DFT results

single Co adatom on uncoated MgO(100) / r2SCAN+rVV10 / d$_{min}$(adatom–O) at the lowest-energy adsorption site: 1.90 Å / vertical distance above the outermost atom of the clean surface, at the minimum-energy site: 1.99 Å / net atomic charge from Bader analysis at the most stable site: -0.11 e / abs(μ$_{spin}$) on the adatom (Hirshfeld, lowest site): 2.82 μ_B
lone Ag adatom on TiN(111) with O filling all the sites that the next N layer would occupy / r2SCAN+rVV10 (remark: an idealized termination) / shortest distance to an O atom at the transition state of the lowest-barrier hop: 2.29 Å / h$_{TS}$ of the easiest hop (zero at the clean surface's outermost atom): 1.80 Å / Bader charge at the transition state of the lowest-barrier hop: 0.72 e / size of the adatom's Hirshfeld spin moment at the activated state of the easiest hop: 0.00 μ_B
one Ru atom coadsorbed with 0.25 monolayer of O on Cu(100) / r2SCAN+rVV10 (remark: functionals disagree on its spin; the added element's arrangement is assumed) / shortest distance to an O atom at the transition state of the lowest-barrier hop: 1.83 Å / h$_{TS}$ of the easiest hop (zero at the clean surface's outermost atom): 1.05 Å / Bader charge at the transition state of the lowest-barrier hop: 0.48 e / size of the adatom's Hirshfeld spin moment at the activated state of the easiest hop: 2.17 μ_B
single Pt atom on pristine α-Al$_{2}$O$_{3}$(0001) / r2SCAN+rVV10 / d$_{min}$(adatom–O) at the lowest-energy adsorption site: 1.99 Å / vertical distance above the outermost atom of the clean surface, at the minimum-energy site: 1.84 Å / net atomic charge from Bader analysis at the most stable site: -0.26 e / abs(μ$_{spin}$) on the adatom (Hirshfeld, lowest site): 0.00 μ_B
one Mo atom coadsorbed with 0.25 monolayer of O on Ru(0001) / r2SCAN+rVV10 (remark: the adatom is metastable, as it's lower once it enters or rearranges the surface; the slab's magnetism may be an artefact; the added element's arrangement is assumed) / d$_{min}$(adatom–O) at the lowest-energy adsorption site: 1.81 Å / vertical distance above the outermost atom of the clean surface, at the minimum-energy site: 0.87 Å / net atomic charge from Bader analysis at the most stable site: 1.97 e / abs(μ$_{spin}$) on the adatom (Hirshfeld, lowest site): 0.00 μ_B